Task: estimate the hybrid DFT (HSE06) result for tetragonal Be3PdTe4 (space group P42/mmc, no. 131) (temperature: 300).
Answer: c-axis lattice thermal conductivity at room temperature from the Boltzmann transport equation with HSE06 9.48 W/m-K

Q: What does hybrid DFT (HSE06) give for hexagonal scandium oxysulphide (space group P63/mmc, no. 194) (temperature: 300, grain: 20)?
A: The c-axis lattice thermal conductivity at room temperature from the Boltzmann transport equation with HSE06 is 11.21 W/m-K.